Q: What does SevenNet-0 (machine-learned potential) give for alpha-PbO2-type ZnF2?
A: The energy relative to the rutile phase is 5.65 meV atom⁻¹.